Task: estimate the r2SCAN meta-GGA result for a thin (10-10)-oriented layer of Sn-Cu compound SnCu (approximately 7 Å thick).
Answer: WF 4.32 eV

Q: What does GGA-PBEsol give for the FeB-type YNi(010) surface (Pnma, No. 62) (8.2 Å thick layer)?
A: The WF is 3.46 eV.

Task: estimate the GGA-PBEsol result for the cubic nickel disilicide(111) surface (Fm-3m, No. 225) (15.6 Å thick layer).
Answer: WF 4.62 eV
As measured, NiSi2 (Fm-3m) has a work function of 5.03 eV.

Task: estimate the DFT-LDA result for a sheet of SnGe3SSe3 (R3m) (2 layers) (remark: doubtful).
Answer: WF 5.61 eV

Task: estimate the r2SCAN meta-GGA result for the orthorhombic Pt-Ga compound PtGa4(110) surface (Ccce, No. 68) (10.1 Å thick layer).
Answer: WF 4.18 eV

Task: estimate the GGA-PBE result for a thin (110)-oriented layer of Pd-Hg compound PdHg (approximately 11 Å thick).
Answer: WF 3.85 eV

Q: What does GGA-PBEsol give for the Heusler NbRu2Al(110) surface (6.6 Å thick layer)?
A: The WF is 4.62 eV.

Task: estimate the GGA-PBE result for the orthorhombic TiPd martensite(100) surface (11.5 Å thick layer).
Answer: WF 4.14 eV

Q: What does vdW-DF-cx give for a 2D form of monoclinic YCBr (C2/m, No. 12) (thickness of 2 layers)?
A: The WF is 4.66 eV.

Q: What does GGA-PBE give for a thin (001)-oriented layer of cadmium oxide (approximately 12 Å thick, with Fe on the outermost Cd sites)?
A: The WF is 4.03 eV.

Task: estimate the DFT-LDA result for the (010) facet of monoclinic VCrH (vanadium chromium hydride) (Cm, No. 8) (7.2 Å thick layer) (remark: doubtful).
Answer: WF 4.17 eV

Q: What does GGA-PBE give for the (110) surface of B2 IrAl (Pm-3m) (4.2 Å film)?
A: The WF is 5.11 eV.

Q: What does rev-vdW-DF2 give for the (100) facet of tetragonal K3PtO2 (potassium platinum oxide) (P42/mnm, No. 136) (9.4 Å thick layer)?
A: The WF is 2.76 eV.

Q: What does GGA-PBE give for the (10-10) surface of HfN (P63/mmc) (5.5 Å film)?
A: The WF is 3.83 eV.
In the lab, HfN (Fm-3m) shows a work function of 3.7 eV.

Task: estimate the DFT-LDA result for the (0001) surface of Ti3Pb (P63/mmc) (4.7 Å film).
Answer: WF 4.01 eV

Q: What does GGA-PBE give for a thin (100)-oriented layer of Pt2GeSi (t_film ≈ 7 Å, surface ∥ parent {110}_tet)?
A: The WF is 4.83 eV.

Q: What does PBEsol+D3(BJ) give for the tetragonal Cd2SSe(110) surface (P4/mmm, No. 123) (13.8 Å thick layer) (remark: doubtful)?
A: The WF is 5.09 eV.

Task: estimate the GGA-PBE result for a thin (311)-oriented layer of rhodium (approximately 11 Å thick, with Ru on the outermost Rh sites).
Answer: WF 4.69 eV

Task: estimate the GGA-PBEsol result for the trigonal Ag-In compound Ag3In(10-10) surface (P-3m1, No. 164) (7.8 Å thick layer).
Answer: WF 4.33 eV

Q: What does GGA-PBE give for the (11-20) surface of IrCo (R-3m) (5.3 Å film) (remark: not the ground state)?
A: The WF is 4.84 eV.

Q: What does GGA-PBE give for the (11-20) surface of AlNb2 (P63/mmc) (4.6 Å film)?
A: The WF is 4.23 eV.

Q: What does GGA-PBEsol give for the (100) facet of tetragonal CaPd2As2 (calcium palladium arsenide) (I4/mmm, No. 139) (4.3 Å thick layer)?
A: The WF is 4.19 eV.

Task: estimate the GGA-PBE result for the (010) surface of Fe2SiP (Pmc21) (11.8 Å film) (remark: doubtful).
Answer: WF 3.90 eV

Task: estimate the GGA-PBEsol result for the tetragonal Fe-Mn-Pt-Ni compound Fe3MnPtNi(110) surface (P4mm, No. 99) (3.6 Å thick layer).
Answer: WF 4.70 eV

Q: What does PBE+D3(BJ) give for a 2D form of monoclinic ZrSnSe4 (zirconium tin selenide) (C2/m, No. 12) (layer count 1)?
A: The WF is 5.82 eV.

Q: What does GGA-PBEsol give for a thin (11-20)-oriented layer of HfNbC2 (hafnium niobium carbide) (film thickness ~8 Å, {110}-oriented with respect to the parent cubic axes)?
A: The WF is 3.69 eV.

Q: What does rev-vdW-DF2 give for a sheet of Cu2WP2Cl2 (Fmm2) (4 layers) (remark: doubtful)?
A: The WF is 4.03 eV.

Task: estimate the GGA-PBEsol result for a 2D form of MnPSeS2 (remark: not the ground state).
Answer: WF 4.99 eV

Q: What does r2SCAN+rVV10 give for the (100) surface of RuC2 (Pmmn) (6.4 Å film)?
A: The WF is 4.79 eV.

Q: What does GGA-PBE give for the (010) facet of orthorhombic MgCd3O4 (magnesium cadmium oxide) (Amm2, No. 38) (4.3 Å thick layer)?
A: The WF is 5.33 eV.

Task: estimate the GGA-PBEsol result for the (10-10) surface of PtVSi (P63/mmc) (7.3 Å film).
Answer: WF 5.03 eV

Task: estimate the GGA-PBE result for a thin (001)-oriented layer of nickel monosilicide (approximately 8 Å thick, with Ge on the outermost Si sites).
Answer: WF 4.49 eV